Calculated properties

GGA-PBEsol run on α-cristobalite SiO₂(101) surface with 4.9 single silanol groups per nm², band of the bend of OH bonded to Hf and Si (one mode per cell) at the reacting site after the step In-O-H* + HfCl4 → In-O-HfCl3* + HCl (earlier: InMe3 binds at O-H and loses Me as CH4, then H2O replaces the grafted group's Me with OH, releasing CH4 (twice)), 1.6 nm² cell (remark: such values missed their lab check in r2SCAN+rVV10; another conformer than in r2SCAN+rVV10; the product may have lower forms) finished: harmonic normal-mode frequency = 1245 cm-1
rev-vdW-DF2 run on hydroxylated α-Al₂O₃(0001) surface with 15.3 bridging OH groups per nm², band of the antisymmetric Al-O stretch of OH bonded to two Al (one mode per cell) at the reacting site after the step O-H* + O-HfCl3* → (O)2HfCl2* + HCl (earlier: HfCl4 binds at O-H and loses Cl as HCl), 1.4 nm² cell (remark: such values missed their lab check in r2SCAN+rVV10; the product may have lower forms; less sure, as it couples to atoms that were held) finished: harmonic normal-mode frequency = 605 cm-1
r2SCAN+rVV10 run on a-Si₃N₄ with 4.3 NH₂ sites/nm² and 4.3 NH sites/nm², band of the bend of NH bonded to Hf and two Si (the lower in wavenumber of 2 such; one mode per cell) at the reacting site after the step N-H* + Hf(NMe2)4 → N-Hf(NMe2)3* + HNMe2, 1.2 nm² cell (remark: such values missed their lab check in r2SCAN+rVV10; one small patch, and a learned potential made the glass; the product may have lower forms) finished: harmonic normal-mode frequency = 959 cm-1
rev-vdW-DF2 run on H-passivated Si(100)-2×1 surface made up of H–Si–Si–H dimers, band of the C-N stretch of N bonded to C and Mo (mixed with the Mo-N stretch of N bonded to C and Mo; the 3rd highest in wavenumber of 3 such; 2 modes per cell) at the reacting site after the step Si-H* + Mo(NtBu)2(NMe2)2 → Si-Mo(NtBu)2(NMe2)* + HNMe2, 1.2 nm² cell (remark: the product may have lower forms) finished: intensity-weighted ⟨ν̃_harm⟩ = 584 cm-1
r2SCAN+rVV10 run on p(2×2)-O on Ru(0001) at a quarter monolayer in hcp hollows, gain peak (mostly the antisymmetric deformation of CH3 bonded to In) in the infrared difference spectrum (after less before, reacting groups only, field normal to the surface, 20 cm-1 line width) of the step InMe3 → InMe2* + Me*, 1.0 nm² cell (remark: such values missed their lab check in r2SCAN+rVV10; the product may have lower forms) finished: harmonic normal-mode frequency = 1431 cm-1
r2SCAN+rVV10 run on 4H-SiC(0001):OH (1 OH per top Si), band of the torsion of OH bonded to Si (one mode per cell) at the reacting site after the step O-H* + Hf(NMe2)4 → O-Hf(NMe2)3* + HNMe2, 1.0 nm² cell (remark: an idealized termination; the product may have lower forms) finished: harmonic normal-mode frequency = 1030 cm-1, harmonic frequency of the deuterated isotopologue (D replacing H) = 733 cm-1
r2SCAN+rVV10 run on HfO₂ (amorphous, surface OH: 6.7 nm⁻²), band of the bend of OH bonded to two Hf (the 4th highest in wavenumber of 4 such; one mode per cell) at the reacting site before the step O-H* + HfCl4 → O-HfCl3* + HCl, 1.2 nm² cell (remark: such values missed their lab check in r2SCAN+rVV10; one small patch, and a learned potential made the glass; less sure, as it couples to atoms that were held) finished: harmonic normal-mode frequency = 455 cm-1, harmonic frequency of the deuterated isotopologue (D replacing H) = 339 cm-1
r2SCAN+rVV10 run on Mo(110) (clean), band of the in-plane vibration of H bonded to three Mo (mixed with the up-and-down vibration of H bonded to three Mo; the higher in wavenumber of 2 such; one mode per cell) at the reacting site after the step aniline → NHPh* + H* (aniline dissociates at a bond to H), 1.1 nm² cell (remark: such values missed their lab check in r2SCAN+rVV10; the product may have lower forms) finished: harmonic normal-mode frequency = 860 cm-1, harmonic frequency of the deuterated isotopologue (D replacing H) = 607 cm-1